Simulation summary

Task: estimate the PBEsol result for CdSb-type ZnSb (-1% uniaxial strain along [100]).
Answer: lowest zone-centre optic mode frequency (negative when imaginary) 33.91 cm-1